crystal  space group  system  theory  remark  result
epsilon-Ni₃N  -  neutral N vacancy, simulation box of 24 atoms  PBEsol+DMFT  -  largest long-lived d-shell local moment in the paramagnetic state 0.271 Bohr magnetons; largest unscreened (instantaneous) d-shell local moment 1.080 Bohr magnetons
MoHf₄C₃N₂  R3̄m  -  r²SCAN  -  a 3.220 Å; c lattice constant 39.08 Å
TaHf₃SiC  Aem2  -  optB86b-vdW  doubtful: it includes the strain energy of another functional's geometry  formation enthalpy -0.4 eV atom⁻¹
Pt₂SnTiSe₈  Cm  atomically thin sheet, 2 ML  r²SCAN  -  calculated E_g (direct) 0.708 eV
ZrScSi  P4/nmm  (100) face, 4.0-Å-thick slab  HSE06  doubtful: it includes the strain energy of another functional's geometry  surface energy 1.6 J/m^2
NiRu₄Zr₅  P4/mmm  -  r2SCAN+rVV10  -  density of electronic states g(E) within roughly 0.2 eV on either side of the Fermi level 0.581 states/eV per atom
ZnNi₆Ru  P4/mmm  neutral H interstitial, simulation box of 32 atoms  r²SCAN  -  density of electronic states g(E) within roughly 0.4 eV on either side of the Fermi level 1.259 states/eV per atom
ZnHfMg  P4/nmm  (100) face, 8.0-Å-thick slab  BEEF-vdW  -  density of electronic states g(E) within roughly 0.2 eV on either side of the Fermi level 0.735 states/eV per atom